Computed values

r2SCAN meta-GGA gives ScZrPt2SnBi (P-4m2) a formation energy of -1.1 eV/atom.
r2SCAN meta-GGA predicts that trigonal Bi2Te (P-3m1, trigonal) has a formation energy of 0.0 eV/atom.
r2SCAN meta-GGA predicts that monoclinic Y2AlTe2Cl5 (C2/m, monoclinic) has a formation energy of -2.0 eV/atom.
r2SCAN+rVV10 gives cubic Y3BiMgSe3 (Pm-3m, cubic) a formation energy of -1.6 eV/atom.
r2SCAN+rVV10 predicts that monoclinic Zn(IO3)2 (P2_1, monoclinic) has a formation energy of -0.7 eV/atom.
r2SCAN meta-GGA predicts that triclinic SbNOF8 (P1, triclinic) has a formation energy of -1.6 eV/atom.
HSE06 hybrid DFT gives monoclinic LaBiO4 (C2/c, monoclinic) a formation energy of -2.0 eV/atom.
r2SCAN+rVV10 predicts that rhombohedral PbSn2Ge2Te3SeS (R3m, rhombohedral) has a formation energy of -0.3 eV/atom.